{"formula": "rhombohedral NaZnCl3", "sg": "R-3", "xc": "HSE06+BSE", "E_b (lowest direct exciton) [eV]": 1.189, "E_X (lowest bright state) [eV]": 4.742, "index of refraction at 589 nm (excitons included)": 1.894}
{"formula": "CsK2SbO4", "sg": "I-42m", "case": "at 5 GPa", "xc": "HSE06+BSE", "E_b (lowest direct exciton) [eV]": 1.731, "E_X (lowest bright state) [eV]": 3.707, "index of refraction at 589 nm (excitons included)": 1.815}
{"formula": "InGaF6", "sg": "R-3", "xc": "HSE06+BSE", "E_b (lowest direct exciton) [eV]": 1.302, "index of refraction at 589 nm (excitons included)": 1.562}
{"formula": "rhombohedral TlScF6", "sg": "R-3", "case": "+2.4% uniaxial deformation along [0001]", "xc": "HSE06+BSE", "E_b (lowest direct exciton) [eV]": 1.831, "E_X (lowest bright state) [eV]": 4.477, "index of refraction at 589 nm (excitons included)": 1.691}